Simulation summary

Q: What does DD-r2SCAN give for As on the N site in β-trisilicon tetranitride (P63/m) (on the N site with 3 Si neighbours at a mean 1.74 Å, net spin 1 μB at charge +1 and 0 μB at charge 0, in a metastable form at charge +1) (remark: one charge is never the lowest (negative U))?
A: The generalised configuration coordinate offset ΔQ between the +1 and 0 charge states is 2.90 amu^½ Å and the ΔR_max between charge states +1 and 0 is 0.44 Å.

Q: What does CCSD(T)//ωB97X-D3(BJ) give for the gas-phase dissociative ionization e⁻ + InH3(NCMe) → InH2(NCMe) + H⁺ + 2 e⁻ (NCMe: acetonitrile) (remark: not checked against measurements)?
A: The E_th (thermochemical, 0 K) is 16.75 eV.

Task: estimate the HISS + one-dimensional multiphonon theory with HSE06 coupling result for Pt on the Ga site in gallium monoarsenide (net spin 0 μB at charge -1 and 1 μB at charge -2) (remark: the spin is unsure; a lower electronic state was found; the carrier changes its orbital on the way; such values missed their lab check badly, and real capture can be far faster).
Answer: electron capture cross-section σ_n at 300 K via direct multiphonon emission, defect charge q = -1 before capture 1.7e-18 cm²

Q: What does r2SCAN+rVV10//rev-vdW-DF2 give for the reaction AlCl4* → AlCl3* + Cl* on Al/Rh-terminated RhAl(110) (remark: this method puts whole depositions too far uphill)?
A: The energy of reaction with all species adsorbed separately is -0.43 eV.

Task: estimate the r2SCAN-D4//ωB97X-D3(BJ) result for gaseous TaMeCl⁻ (triplet, anion of: chloro(methyl)tantalum) (remark: the singlet is spin-contaminated, so the true gap is probably about twice this; a ground state's spin is unsure).
Answer: E_el(S = 0) − E_el(S = 1) -0.05 eV

Q: What does r2SCAN on HSE06 geometries give for N on the O site complexed with a Mg vacancy in magnesium monoxide (charge -2, spin 1/2, about C4v symmetry, nucleus: O with 6 Mg at 2.07 to 2.13 Å, 3.01 Å from the atom with the most spin, mean of 4 alike) (remark: in a test radical the isotropic part was over 25% off the all-electron value)?
A: The ¹⁷O Fermi contact term is 2.15 MHz and the ¹⁷O anisotropic HFCC A_aniso (A∥ = A_iso + 2A_aniso) is -0.14 MHz.

Task: estimate the BEEF-vdW on rescaled rev-vdW-DF2 geometries result for the NiSi(111) slab with one I atom substituted at the Si site 0.3 Å below its Ni/Si-terminated surface (axes b < a < c, I relaxes off the site) (remark: the same calculation in rev-vdW-DF2 missed its lab check on pure metals).
Answer: substitution energy ΔE_sub (I source: HI gas minus 0.5 H2, Si sink: solid Si) -0.59 eV and energy of segregation from the corresponding site 4.9 Å deep to this site (negative if favorable) -4.09 eV

Task: estimate the HSE06 ΔSCF on r2SCAN geometries result for a Zn atom (neighbours O at 1.90, 1.94, 1.98 and 2.07 Å; nearest metal Zn at 2.92 Å) in amorphous phase of In-Ga-Zn-O with 1:1:2 cation stoichiometry (defect-free, quenched sample 2) (remark: not checked against measurements; a learned potential made the glass).
Answer: Zn 2p XPS binding energy shift vs. the mean over Zn atoms in the defect-free film -0.54 eV

Task: estimate the ωB97M-V/C-PCM//B3LYP-D4 result for the H3O⁺-assisted cleavage of the Si–N bond of Si(NH2)2(OH)-NH2 (a Si3N4 model cluster) by HF in water (3 further explicit waters, etchant at 1 mol/L, its parts already together, associative path) (remark: this method missed its lab check).
Answer: Gibbs energy change ΔG for forming the prereaction complex from the separated reactants at 25 °C -40.4 kJ/mol, ΔG‡(TS1) vs. separated reactants (Si–F formation, 25 °C) -27.0 kJ/mol, Gibbs free energy change for forming the intermediate adduct from the separated reactants at 25 °C -134.2 kJ/mol, ΔG(isolated reactants → transition state 2) for cleavage of the Si–N bond at 25 °C -90.9 kJ/mol and Gibbs energy ΔG of the post-reactive complex relative to the reactants at infinite separation (25 °C) -194.1 kJ/mol

Task: estimate the rev-vdW-DF2 result for H atom adsorbed on Mo(110) at a N precoverage of 8.0 nm⁻² (1.12 nm² cell).
Answer: shortest H–Mo bond length between adsorbate and surface 1.89 Å

Q: What does rev-vdW-DF2 give for AlCl adsorbed on Al-terminated Al3Ta(110) (remark: some starts fell apart, so it may be short-lived)?
A: The nearest-neighbour distance from adsorbate Al to surface Al is 2.52 Å, the shortest Al–Ta bond length between adsorbate and surface is 2.63 Å and the intra-adsorbate Al–Cl bond length is 2.14 Å.

Q: What does ωB97M-V//ωB97X-D3(BJ) give for the gas-phase dissociation MoO2Cl(OEt)⁻ → MoO2(OEt)⁻ + Cl (remark: not checked against measurements)?
A: The energy of dissociation at 0 K is 4.37 eV.

Q: What does rev-vdW-DF2 give for the band of the O-H stretch of OH bonded to two In (3 modes per cell) on hydroxylated (111) surface of bixbyite In2O3 with a bridging OH density of 3.4 nm⁻² (1.8 nm² cell)?
A: The mean length of the bonds involved in the stretch is 0.973 Å.

Task: estimate the scalar-relativistic MP2 result for a pair of neutral B and Mn atoms in vacuum (lowest electronic state found, relative to the separate atoms) (remark: not checked against measurements; less sure, as one determinant describes the pair poorly).
Answer: interatomic potential at 0.9 Å 29.15 eV

Task: estimate the r2SCAN result for an O atom (bonded to 2 In and 2 Zn; 3.29 Å from the defect) at an O vacancy (charge 0; the missing O was bonded to 1 Ga and 2 Zn; nearest metals Ga at 1.6 Å, Zn at 1.7 Å, Zn at 1.8 Å, In at 3.0 Å and Ga at 3.4 Å) in amorphous In-Ga-Zn oxide (In:Ga:Zn = 5:1:3) (remark: such values missed their lab check; a learned potential made the glass).
Answer: C_Q (e²qQ/h) of ¹⁷O -1.60 MHz and quadrupolar asymmetry 0.63

Q: What does HSE06 on r2SCAN geometries give for an O atom (bonded to 2 In and 2 Ga; 3.67 Å from the defect) at interstitial H (charge -1; as H on metal; nearest metals Ga at 1.8 Å, In at 2.0 Å, In at 2.7 Å, In at 3.0 Å and Ga at 3.0 Å) in amorphous In-Ga-Zn oxide (In:Ga:Zn = 2:2:1) (remark: such values missed their lab check; a learned potential made the glass; usually not the lowest form at this charge)?
A: The C_Q (e²qQ/h) of ¹⁷O is -2.54 MHz.